tetragonal PbZnPd6 (P4/mmm, tetragonal), point defect Ag_Pb, site fraction 1/4 / LDA / DOS within ~0.4 eV of EF: 0.860 states/eV per atom
monoclinic NaBaP6 (Cm, monoclinic), point defect Hf_Na, site fraction 1/4 / r2SCAN / DOS within ~0.4 eV of EF: 0.135 states/eV per atom
orthorhombic Nb2TiN3 (Cmcm, orthorhombic), point defect Hf_Nb (site 1 of 2), Hf doping level: 25% / r2SCAN / DOS within ~0.4 eV of EF: 0.400 states/eV per atom
NbSSe (P-3m1), W substituting for Nb, 1 in 8 / r2SCAN (remark: doubtful) / DOS within ~0.4 eV of EF: 0.589 states/eV per atom
cubic MgCNi3 (Pm-3m, cubic), point defect B_C, site fraction 1/8 / PBEsol (remark: doubtful) / DOS within ~0.4 eV of EF: 0.661 states/eV per atom
CuAl4 (Immm), neutral Al vacancy (next to 11 Al and 1 Cu), 35-atom cell / optB88-vdW / DOS within ~0.4 eV of EF: 0.380 states/eV per atom
L12 LaSn3 (Pm-3m), neutral La interstitial, 32-atom cell / PBEsol / DOS within ~0.4 eV of EF: 0.531 states/eV per atom
monoclinic TiTa2CN2 (Pm, monoclinic) / MS2 / DOS within ~0.4 eV of EF: 0.394 states/eV per atom
monoclinic Zr4CN3 (C2/m, monoclinic), neutral point defect N_i, 32-atom supercell / LDA / DOS within ~0.4 eV of EF: 0.254 states/eV per atom
monoclinic Sn4Ag4La3 (C2/m, monoclinic) / r2SCAN / DOS within ~0.4 eV of EF: 0.258 states/eV per atom
R8 germanium, point defect As_Ge (site 2 of 2), site fraction 1/32 / r2SCAN+SOC / DOS within ~0.4 eV of EF: 0.164 states/eV per atom
orthorhombic Os2ThB2 (Fddd, orthorhombic) / r2SCAN / DOS within ~0.4 eV of EF: 0.307 states/eV per atom
B2 HgLa, point defect Hf_La, site fraction 1/16 / PBE (remark: doubtful) / DOS within ~0.4 eV of EF: 1.147 states/eV per atom
Ga2NAs (R3m), S substituting for N, 1 in 7 / PBE / DOS within ~0.4 eV of EF: 0.126 states/eV per atom
trigonal CrNbW2N4 (P3m1, trigonal), point defect S_N (site 6 of 8), S doping level: 12.5% / r2SCAN+rVV10 / DOS within ~0.4 eV of EF: 0.516 states/eV per atom
trigonal AlGaNAs (P3m1, trigonal), neutral point defect Al_Ga, 36-atom supercell / r2SCAN+D3(BJ) (remark: doubtful) / DOS within ~0.4 eV of EF: 0.095 states/eV per atom
rhombohedral InAuO2 (R-3m, rhombohedral) / PBEsol / DOS within ~0.4 eV of EF: 0.175 states/eV per atom
tetragonal cupric oxide (P4_2/mmc, tetragonal), neutral point defect V_O, 32-atom supercell / PBEsol / DOS within ~0.4 eV of EF: 0.564 states/eV per atom
TaSnS2Se2 (Pm), Sb substituting for Se (next to 2 Sn and 1 Ta), 1 in 8 / r2SCAN+D3(BJ) / DOS within ~0.4 eV of EF: 0.249 states/eV per atom
SnSeTe, 2D sheet / PBEsol / DOS within ~0.4 eV of EF: 0.365 states/eV per atom
tetragonal CuBa2O2Se (P4/mmm, tetragonal) / PW91+U (remark: doubtful) / DOS within ~0.4 eV of EF: 0.252 states/eV per atom
orthorhombic Hf3Si3P8 (Imm2, orthorhombic), point defect Zr_Hf (site 1 of 2), site fraction 1/6 / optB88-vdW / DOS within ~0.4 eV of EF: 0.310 states/eV per atom
trigonal BiSnCuAu (P3m1, trigonal), neutral point defect Sn_Cu, 36-atom supercell / PBE / DOS within ~0.4 eV of EF: 0.392 states/eV per atom
orthorhombic W3GeSi5 (Fmm2, orthorhombic) / PBE / DOS within ~0.4 eV of EF: 0.162 states/eV per atom
orthorhombic Ti2GeSi3 (C222, orthorhombic), neutral point defect Ge_Si (next to 3 Ge, 6 Si and 5 Ti), 24-atom supercell / PBEsol / DOS within ~0.4 eV of EF: 0.353 states/eV per atom
tetragonal Si2GeC (P-4m2, tetragonal) / MS2 / DOS within ~0.4 eV of EF: 0.110 states/eV per atom
trigonal Pb2Ag5O6 (P-31m, trigonal), point defect N_O, N doping level: 16.7% / LDA (remark: doubtful) / DOS within ~0.4 eV of EF: 0.135 states/eV per atom
rock-salt TaC (Fm-3m), neutral Ta vacancy, 32-atom cell / PBEsol / DOS within ~0.4 eV of EF: 0.295 states/eV per atom
trigonal TiZrHfN3 (P3m1, trigonal), neutral point defect Ti_Hf, 24-atom supercell / r2SCAN / DOS within ~0.4 eV of EF: 0.366 states/eV per atom
monoclinic SnTiW2S8 (C2/m, monoclinic) / r2SCAN / DOS within ~0.4 eV of EF: 0.392 states/eV per atom
rhombohedral Ti3WC4 (R-3m, rhombohedral) / PBEsol / DOS within ~0.4 eV of EF: 0.286 states/eV per atom
tetragonal diiron boride (I4/mcm, tetragonal), point defect Mn_Fe, Mn doping level: 25% / PBEsol / DOS within ~0.4 eV of EF: 0.969 states/eV per atom / spin polarisation near the Fermi level: 9.90 % / max. atomic spin moment ms: 1.591 Bohr magnetons